ReFe2Al (F-43m) | LDA (VWN) | density of states within about 0.2 eV of the Fermi level 1.044 states/eV per atom | mean Fermi velocity 2.013 10⁵ m/s | spin polarisation near the Fermi level -6.77 % | largest spin moment on one atom 1.859 μB
Rh3Li2 (R-3m), on the lattice of Rh3Ni2 | optPBE-vdW | density of states within about 0.2 eV of the Fermi level 0.827 states/eV per atom
HfFe$_{4}$Co (F-43m, cubic) | GGA-PBEsol | density of states within about 0.2 eV of the Fermi level 1.334 states/eV per atom | spin polarisation near the Fermi level -42.78 % | shear modulus (Hill average) 89.77 GPa | Young's modulus (Hill average) 231.6 GPa | elastic constant C11 281.4 GPa | elastic constant C12 135.2 GPa
ZrVS2Se2 (P-6m2) | vdW-DF-cx | density of states within about 0.2 eV of the Fermi level 0.460 states/eV per atom | spin polarisation near the Fermi level -25.17 % | largest spin moment on one atom 1.068 μB
Ag4Mg5Tl (P4/mmm), +4.5% biaxial strain in the (001) plane | r²SCAN | density of states within about 0.2 eV of the Fermi level 0.309 states/eV per atom | mean in-plane stress, positive in tension 2.293 GPa
TiPt$_{2}$Al (P4/mmm, tetragonal), biaxially strained by -2% in the (001) plane | r²SCAN | density of states within about 0.2 eV of the Fermi level 0.520 states/eV per atom | mean Fermi velocity 4.424 10⁵ m/s | mean in-plane stress, positive in tension -4.558 GPa
Cu2Ni3Sn2 (Cm), +1.5% shear strain between [100] and [010] | HSE | density of states within about 0.2 eV of the Fermi level 0.444 states/eV per atom | energy relative to the unstrained cell 0.219 meV/atom | shear stress 0.292 GPa
ZrTiVS$_{6}$ (Cm, monoclinic) | r2SCAN+D3(BJ) | density of states within about 0.2 eV of the Fermi level 0.205 states/eV per atom | spin polarisation near the Fermi level 90.32 % | largest spin moment on one atom 1.070 μB